With PBE, from the Fermi surface, we obtain for the Ba-Cd-Sn compound Ba4CdSn6 in P-6m2, hexagonal a directionally averaged Drude plasma energy of 1.67 eV.
Calculations on manganese ruthenium arsenide (MnRuAs) in P4/nmm, tetragonal with r2SCAN, from the Fermi surface yield a directionally averaged Drude plasma energy of 2.29 eV.
With r2SCAN, from the Fermi surface, we obtain for the Ru-V-Ga compound Ru2VGa in P4/mmm, tetragonal a directionally averaged Drude plasma energy of 1.13 eV.
With r2SCAN, from the Fermi surface, we obtain for technetium manganese arsenide (TcMnAs) in P-62m, hexagonal a directionally averaged Drude plasma energy of 2.14 eV.
With r2SCAN, from the Fermi surface, we obtain for β-NbH a directionally averaged Drude plasma energy of 5.68 eV.
Calculations on CsY3Zn4Te2 in P-6m2 with r2SCAN, from the Fermi surface yield a directionally averaged Drude plasma energy of 2.04 eV.
Calculations on hafnium tantalum selenide (Hf2Ta3Se2) in I4/mmm, tetragonal with r2SCAN, from the Fermi surface yield a directionally averaged Drude plasma energy of 3.86 eV.
Calculations on PrRh3B2 in P6/mmm with r2SCAN+rVV10, from the Fermi surface yield a directionally averaged Drude plasma energy of 4.88 eV.
Calculations on NaReO3 in Pm-3m with PBEsol, from the Fermi surface yield a directionally averaged Drude plasma energy of 6.15 eV.
With r2SCAN+rVV10, from the Fermi surface, we obtain for lanthanum palladium tin hydride (LaPdSnH2) in P63/mmc, hexagonal a directionally averaged Drude plasma energy of 4.28 eV.
With r2SCAN, from the Fermi surface, we obtain for lithium manganese phosphide (Li2MnP2) in P-3m1, trigonal a directionally averaged Drude plasma energy of 2.19 eV.
Calculations on platinum indium hydride (Pt3InH) in Pm-3m, cubic with r2SCAN, from the Fermi surface yield a directionally averaged Drude plasma energy of 1.68 eV.
Calculations on Na2SrPdBi4 in P4/nmm with r2SCAN+rVV10, from the Fermi surface yield a directionally averaged Drude plasma energy of 6.04 eV.
Calculations on L12 Ni3Al with r2SCAN, from the Fermi surface yield a directionally averaged Drude plasma energy of 4.49 eV.
With r2SCAN, from the Fermi surface, we obtain for TiMnAs in Pnma a directionally averaged Drude plasma energy of 1.84 eV.
With r2SCAN, from the Fermi surface, we obtain for zirconium palladium arsenide (ZrPdAs) in Pnma, orthorhombic a directionally averaged Drude plasma energy of 2.45 eV.
With r2SCAN+rVV10, from the Fermi surface, we obtain for neodymium platinum boride (NdPt6B2) in P6/mmm, hexagonal a directionally averaged Drude plasma energy of 5.50 eV.
Calculations on NaLaRhH6 in F-43m with r2SCAN+rVV10, from the Fermi surface yield a directionally averaged Drude plasma energy of 2.83 eV.
Calculations on K3Cd4As4 in I4/mmm with r2SCAN, from the Fermi surface yield a directionally averaged Drude plasma energy of 1.60 eV.
With r2SCAN, from the Fermi surface, we obtain for lanthanum thorium palladium phosphide (LaThPd2P2) in P-3m1, trigonal a directionally averaged Drude plasma energy of 2.40 eV.
Calculations on PdNb2Se6 in C2/m with r2SCAN+rVV10, from the Fermi surface yield a directionally averaged Drude plasma energy of 1.83 eV.
With r2SCAN, from the Fermi surface, we obtain for the Pt-Cu-Al compound Pt3CuAl8 in I4/mmm, tetragonal a directionally averaged Drude plasma energy of 7.03 eV.
Calculations on Ca3Sn2Ge3 in Cmcm with r2SCAN+rVV10, from the Fermi surface yield a directionally averaged Drude plasma energy of 4.21 eV.
Calculations on BaSn2Ge4 in Cmcm with r2SCAN+rVV10, from the Fermi surface yield a directionally averaged Drude plasma energy of 3.82 eV.
With r2SCAN, from the Fermi surface, we obtain for sodium lutetium zinc germanide (Na2LuZn3Ge3) in P3m1, trigonal a directionally averaged Drude plasma energy of 3.33 eV.
With r2SCAN, from the Fermi surface, we obtain for CaPtAl in Pnma a directionally averaged Drude plasma energy of 4.15 eV.
With r2SCAN+rVV10, from the Fermi surface, we obtain for Nb3Te4 in P63/m a directionally averaged Drude plasma energy of 1.61 eV.
Calculations on barium palladium bismuth sulfide (Ba2PdBiS) in P63/mmc, hexagonal with r2SCAN, from the Fermi surface yield a directionally averaged Drude plasma energy of 3.08 eV.
With r2SCAN, from the Fermi surface, we obtain for cesium potassium iodide (Cs3K4I) in R-3m, rhombohedral a directionally averaged Drude plasma energy of 2.43 eV.
With a sum over the Fermi surface (r2SCAN on LDA's structure, without spin-orbit coupling), we obtain for Zr4PSI4 in P2/m, monoclinic a directionally averaged Drude plasma energy of 3.42 eV, a smallest unscreened plasma frequency for any polarisation direction of 0.70 eV, a largest principal plasma frequency of 4.16 eV, an rms group velocity of electrons at the Fermi energy of 5.05 10⁵ m/s, a ρλ of 26.9 10⁻¹⁶ Ω m² and a (ρλ)_min (best transport axis) of 18.3 10⁻¹⁶ Ω m².
Calculations on cesium nickel arsenide (Cs2Ni3As3) in P-6m2, hexagonal with r2SCAN+rVV10, from the Fermi surface yield a directionally averaged Drude plasma energy of 2.65 eV.
Calculations on marcasite-type CuSe2 with r2SCAN, from the Fermi surface yield a directionally averaged Drude plasma energy of 4.74 eV. Measurements on CuSe2 (phase not stated) find a plasma energy of 5.4 eV (approximate, free-carrier part with interband transitions removed, reflectivity Drude-oscillator fit).